First-principles data

With r2SCAN+SOC, we obtain for a (10-10)-oriented trigonal PdTl2F6 surface [P-3m1] (10.2 Å film) a surface energy of 0.2 J/m2.